DFT results

Task: estimate the HSE06 result for V_O with added F near the a-SiO₂/a-InGaZnO₄ interface (distance from interface 2 into the amorphous InGaZnO₄: 0.7 Å) (remark: one site in one model; a lower structure may be missing; not checked against measurements).
Answer: binding energy with respect to atomic F (positive = exothermic binding) at EF = EV of amorphous InGaZnO₄ 2.40 eV, fluorine binding energy (positive when bound, relative to the free atom) for a midgap Fermi level in amorphous InGaZnO₄ 3.71 eV and F binding energy with EF at the conduction band edge of a-InGaZnO₄ (free-atom reference, positive = bound) 5.02 eV

Q: What does one-shot HSE06 on r2SCAN+rVV10 orbitals and geometries give for an m-HfO₂ (001) slab in vacuum (P21/c, 8 cation layers) (unpassivated) (remark: not checked against measurements)?
A: The surface energy γ (mean of both faces) is 1.62 J/m² and the energy with respect to the bulk monoclinic (P21/c) phase is 333.4 meV per cation.

Task: estimate the r2SCAN result for the P(Ti) defect in tetragonal PbTiO₃ (space group P4mm, no. 99).
Answer: Bader charge on P for defect charge state q = +1 3.86 e and Bader charge on P for defect charge state q = -1 2.39 e

Q: What does r2SCAN give for an O atom (bonded to 1 In, 1 Ga and 1 Zn; to 1 In, 2 Ga and 1 Zn without the defect; 3.69 Å from the defect) at interstitial H (charge -1; as H on metal; nearest metals Zn at 1.6 Å, In at 1.8 Å, In at 3.4 Å, In at 3.4 Å and Zn at 3.4 Å) in a-InGaZnO₄ cooled at a rate of 3 × 10¹² K/s (remark: such values missed their lab check; a learned potential made the glass; usually not the lowest form at this charge; includes a lasting rearrangement of the glass)?
A: The ¹⁷O quadrupolar coupling constant C_Q is -2.97 MHz and the asymmetry parameter of the nuclear quadrupole interaction is 0.89.

Task: estimate the r2SCAN result for interstitial O in amorphous In-Ga-Zn oxide (In:Ga:Zn = 1:4:1) (at a site where it rests at charge 0 as a peroxide ion, with O bonded to Ga at 1.92 Å, Ga at 1.95 Å, and O bonded to Zn at 2.07 Å, In at 2.25 Å) (remark: a learned potential made the glass; not checked against measurements, and a related check on crystals missed; the RPA puts such levels lower in energy; one site in one model).
Answer: (0/-2) level's depth below the conduction band minimum 1.19 eV

Q: What does transition-state theory with Eckart tunneling on ωB97M-V//ωB97X-D3(BJ) give for gas-phase H₂O activation by Ru(dmbd)(CO)₂ to form the oxidative addition product RuH(dmbd)(OH)(CO)₂ (dmbd: 2,3-dimethylbutadiene) (remark: this method missed its lab check on rates; part of the path wasn't followed, so the barrier may be higher; may be far slower at low pressure)?
A: The log10 k_HPL at 100 °C (k in cm³/molecule/s) is -26.7, the log10 k_HPL at 200 °C (k in cm³/molecule/s) is -24.0, the log10 k_HPL at 300 °C (k in cm³/molecule/s) is -22.2 and the log10 k_HPL at 400 °C (k in cm³/molecule/s) is -20.9.

Task: estimate the scalar-relativistic ωB97M-V result for a pair of neutral Ba and Au atoms in vacuum (zero of energy at infinitely separated atoms, lowest electronic state obtained) (remark: not checked against measurements).
Answer: E_int at R = 0.9 Å 565.2 eV, E_int at R = 1 Å 353.7 eV, E_int at R = 1.1 Å 223.2 eV, E_int at R = 1.2 Å 142.4 eV, E_int at R = 1.3 Å 91.78 eV and E_int at R = 1.4 Å 59.57 eV

Task: estimate the ωB97M-V//ωB97X-D3(BJ) result for the dissociative attachment process e + P(O)H → O⁻ + PH in the gas phase (remark: not checked against measurements).
Answer: 0 K thermochemical threshold energy 4.47 eV

Task: estimate the r2SCAN result for a Ga atom (bonded to 4 O; 1.91 Å from the defect) at an O vacancy holding one H (charge +1; as H on metal; the missing O was bonded to 2 In and 1 Ga; nearest metals Ga at 1.9 Å, In at 2.0 Å, In at 2.1 Å, Ga at 3.4 Å and In at 3.6 Å) in amorphous ternary oxide containing indium and gallium in a mole ratio of 2 to 1 (remark: such values missed their lab check; a learned potential made the glass).
Answer: ⁷¹Ga C_Q 23.5 MHz and asymmetry parameter of the nuclear quadrupole interaction 0.82

Task: estimate the ωB97M-V//ωB97X-D3(BJ) result for gaseous TaF4(NHtBu) (name: (tert-butylamido)tetrafluorotantalum) (remark: the ion is at best metastable).
Answer: energy change of the cation on relaxation from the neutral geometry -0.96 eV

Task: estimate the HSE06 result for Li₄Ba₃Bi₄ (space group Immm, no. 71) (r2SCAN-optimized geometry with lattice parameters a < b < c) (remark: without dispersion, so weakly bound layers or chains may lie too far apart; its Fermi surface is small, so slight doping could change this greatly).
Answer: average carrier speed at the Fermi level 4.20 ×10⁵ m/s

Q: What does harmonic transition-state theory on r2SCAN+rVV10//rev-vdW-DF2 give for the surface reaction Hf(HCl)NCl₂_ads → HfNCl₂_ads + HCl_ads at the Hf/N-terminated (100) surface of HfN (remark: the same calculation in rev-vdW-DF2 missed its lab check on barriers; freeing the products takes more than this barrier; a reactant or product has no intact minimum)?
A: The log10(kf/s⁻¹) at 200 °C is 11.4, the log10(kf/s⁻¹) at 300 °C is 11.6 and the log10(kf/s⁻¹) at 400 °C is 11.7.

Task: estimate the transition-state theory on optB88-vdW//r2SCAN+rVV10 result for the reaction [C4H12NSi]* + CoCp(CO)2 → [C4H12NSi]Co(C5H5)(CO)* + CO (CoCp(CO)2 = dicarbonyl(cyclopentadienyl)cobalt) at a full inhibitor layer of bis(dimethylamino)dimethylsilane (bound by SiMe2(NMe2)2 + H* → SiC4H12N* + C2H7N; 0.7 per nm²) on methylated a-SiO₂ slab modeling SiOCH, bearing 2.8 Si-CH₃ groups and 1.4 OH groups per nm² (supercell area 1.45 nm², p_gas = 10 Pa) (remark: not checked against measurements; one patch of a glass that a learned potential made; the slab may have a lower form; with estimated vibrations).
Answer: activation energy of the reaction from the adsorbed state, from the local Arrhenius slope at 250 °C 1.75 eV, log10 of the first-order rate constant for reaction of the adsorbed species, in s⁻¹, at 250 °C -4.6, log10(k_rev/s⁻¹) at 250 °C 12.0 and base-10 logarithm of the reactive sticking coefficient, 250 °C -15.7

Q: What does LAK give for La on Ti's site in a stack of monoclinic ZrO2(010) between TiN(001) electrodes with 5.5 more O per nm² (in the electrode's outer plane at interface 1, at a site bonded to 5 N + 1 O, 9.2×10¹³ per cm²) (remark: one site in one model; not checked against measurements)?
A: The formation energy E_form at the metal electrode's Fermi level (chemical potentials from dhcp La and hcp Ti) is 1.36 eV.

Q: What does ωB97M-V/SMD//B3LYP-D4 with no outer waters give for aqueous [SeO3]²⁻ (trigonal pyramidal, singlet)?
A: The IAO partial charge of Se is 1.62 e and the mean q_IAO per oxo ligand is -1.21 e.

Task: estimate the r2SCAN result for Ir (space group Fm3̄m, no. 225) (fully relaxed (001)[110] shear deformation) (remark: not checked against measurements; approximate; only a few wavevectors were tested).
Answer: ideal strength (true stress, limited by phonon instability) 25.1 GPa and shear strain (engineering) at the first loss of stability 10.2 %

Task: estimate the HSE06-D3(BJ)//r2SCAN+rVV10 result for the reaction pyrrole → NC4H4* + H* (by N-H scission, opening one of the surface's Si-N bonds) on amorphous Si3N4 with 4.3 NH2 and 4.3 NH per nm² (1.16 nm² cell) (remark: r2SCAN+rVV10 missed its lab check on barriers; a lower path may exist; its edge-sharing tetrahedra may be unusually reactive; one patch of a glass that a learned potential made; the slab has a lower form).
Answer: activation energy Ea referenced to the adsorbed state 1.56 eV and ETS relative to the separated reactants 0.70 eV

Q: What does r2SCAN give for a Zn atom (bonded to 4 O; 2.26 Å from the defect) at an O vacancy (charge 0; the missing O was bonded to 1 In, 1 Ga and 2 Zn; nearest metals Zn at 1.6 Å, In at 1.9 Å, Zn at 2.3 Å, Ga at 2.5 Å and Zn at 3.2 Å) in amorphous 1:1:2 indium-gallium-zinc oxide (remark: such values missed their lab check; a learned potential made the glass; it may ionize in a larger cell; includes a lasting rearrangement of the glass)?
A: The zinc-67 quadrupolar coupling C_Q is 26.2 MHz and the asymmetry parameter of the nuclear quadrupole interaction is 0.80.

Task: estimate the PBE0-D3(BJ)//ωB97X-D3(BJ) result for the dissociative attachment process e + NbFCl₂ → Cl⁻ + NbFCl in the gas phase (remark: not checked against measurements).
Answer: 0 K thermochemical threshold energy 0.87 eV

Q: What does CCSD(T)//PBE0-D3(BJ) give for the gas-phase reaction Ru(EtCp)Et(CO)2 + NH3 → Ru(EtCp)(NH2)(CO)2 + C2H6 (remark: not checked against measurements)?
A: The ΔH_rxn at 298 K is 18.9 kJ mol⁻¹.

Q: What does rev-vdW-DF2//r2SCAN+rVV10 give for the ligand transfer F* + Hacac → acac* + HF, which hands acac to a top La atom (originally bonded to 9 F) on LaF₃(0001) (cell area 1.33 nm²) (remark: not checked against measurements; other bonds change too; the product has a lower form)?
A: The reaction energy ΔE = E(separated products) − E(separated reactants) is 0.50 eV and the E_des of the gaseous product is 0.86 eV.

Task: estimate the HSE06 result for interstitial Ge in diamond-cubic Ge (space group Fd-3m) (net spin 0 μB at charge +2 and 1 μB at charge +1) (remark: one charge is never the lowest (negative U)).
Answer: (+2/+1) level relative to the valence band maximum 0.73 eV and (+2/+1) level's depth below the conduction band minimum 0.06 eV

Q: What does HSE06 on r2SCAN geometries give for an O atom (neighbours Ga at 1.86 Å (which has 4 O), Ga at 1.91 Å (3 O), In at 2.07 Å (5 O); 2.64 Å from the defect) at an O vacancy holding one H (charge 0; as H on metal; the missing O was bonded to 3 In and 1 Ga; nearest metals Ga at 1.6 Å, In at 2.3 Å, In at 2.5 Å, In at 3.6 Å and Ga at 3.8 Å) in amorphous 3:1:1 indium-gallium-zinc oxide (remark: a learned potential made the glass; it may ionize in a larger cell; this form is never the stable one in HSE06)?
A: The s-like net spin within the atom's PAW radius is 0.015 electrons and the atomic p spin population (PAW sphere) is 0.046 electrons.

Q: What does PBEsol ΔSCF on r2SCAN+rVV10 geometries give for a surface Si atom (bonded to 3 Si, and to O of the adsorbate; level with the adsorbate-free surface's top heavy atom) beside reacted benzaldehyde (turned into C7H7O (with H from the slab, on Si)) on Si(100)-(2×1):H with H–Si–Si–H dimers (coverage 0.85 × 10¹⁴ cm⁻²) (remark: its lab check passed, but had no case like this; other products may be lower)?
A: The Si 2p3/2 binding energy (referenced to the vacuum level of the adsorbate-free surface, calibrated to one measured line) is 104.76 eV and the Si 2p3/2 core-level shift with respect to the substrate line is 0.77 eV.

Task: estimate the G0W0@r2SCAN + r2SCAN relaxation energies result for Ta on Al's site in GaAl7N8 (space group Cm) (an ordered alloy, on the 4b site with 4 N neighbours at a mean 1.89 Å) (remark: spin-orbit coupling matters here, and is left out; less sure for a partly filled d or f shell; the host's gap may be too narrow; not converged with the cell's size; not checked against measurements).
Answer: (+2/+1) level relative to the valence band maximum 3.60 eV

Q: What does rev-vdW-DF2 give for Si-terminated hexagonal MoSi₂(101̄1) with adsorbed SiCl₃N(CH₃)₂?
A: The ΔZPE_ads is 0.02 eV, the net charge of the adsorbed species by Bader analysis is -0.02 e, the work-function difference between the surface with and without the adsorbate, one adsorbate per 1.07 nm² is -0.17 eV and the highest-frequency harmonic mode of the adsorbate is 3028 1/cm.

Q: What does harmonic transition-state theory on rev-vdW-DF2 give for the reaction Ru(EtCp)2* → Ru(cyclo[C(CHCH3)CHCHCHCH])(EtCp)* + H* on Ru(0001) precovered with 1.3 (EtCp) per nm² (A = 1.59 nm²) (remark: this method missed its lab check on clean surfaces' barriers; any barrier to entering the layer is left out; may be too fast, as any rise to the separated fragments isn't counted)?
A: The decadic logarithm of the reactive sticking coefficient at 300 °C in the absence of blocking by the layer is 0.0.

Task: estimate the LAK on r2SCAN geometries result for an O atom (bonded to 1 In, 1 Ga and 1 Zn; 3.03 Å from the defect) at interstitial H (charge -1; as H on metal; nearest metals Zn at 1.6 Å, Zn at 1.7 Å, Ga at 2.8 Å, Zn at 3.3 Å and Ga at 3.3 Å) in amorphous 2:1:2 indium-gallium-zinc oxide (remark: such values missed their lab check; a learned potential made the glass; usually not the lowest form at this charge).
Answer: ¹⁷O quadrupolar coupling constant C_Q 4.48 MHz

Task: estimate the B2GP-PLYP-D3(BJ)//ωB97X-D3(BJ) result for the gas-phase ion-pair formation e⁻ + Se2 → Se⁺ + Se⁻ + e⁻ (parent molecule: diselenium) (remark: not checked against measurements).
Answer: 0 K thermochemical threshold energy 11.03 eV

Q: What does optB88-vdW//r2SCAN+rVV10 give for the reaction MoCl5 → MoCl4* + Cl* at a full inhibitor layer of 1-octanethiol (bound by OctSH + OH* → C8H17S* + H2O; 4.5 per nm²), less one molecule per cell, on amorphous Al2O3 with 7.2 OH per nm² (1.11 nm² cell) (remark: not checked against measurements; from a constrained structure, not a true saddle; one patch of a glass that a learned potential made; the slab has a lower form)?
A: The ETS relative to the separated reactants is 0.13 eV, the activation energy Ea referenced to the adsorbed state is 1.45 eV and the TS energy on the inhibited surface relative to that on the uninhibited surface, each at its best site is 1.71 eV.

Q: What does r2SCAN give for Si substituting for Al at the Σ3 (112)[1-10] symmetric tilt grain boundary in CsCl-type RuAl (most stable site, one solute atom per 0.87 nm²) (remark: the host has moments that may be an artifact)?
A: The minimum Si-Ru distance from the solute is 2.50 Å, the minimum Si-Al distance from the solute is 2.96 Å, the Bader charge of the Si solute is 0.58 e and the V_Voronoi of the Si solute is 12.8 Å³.

Task: estimate the r2SCAN with HSE06 band edges result for the Mo(Ga) defect in ZB GaAs (remark: a charge may not be stable).
Answer: zero-phonon line for hole capture in charge state 0 0.95 eV, Franck–Condon shift for hole capture at charge 0 0.21 eV, mean phonon energy ħω for hole capture at q = 0 21 meV, HR factor S, lower limit (h⁺ capture, charge state 0) 9.8, classical nonradiative hole-trapping barrier (defect charge 0 before capture) 0.66 eV and emission linewidth at 300 K for hole capture by the 0 charge state 0.25 eV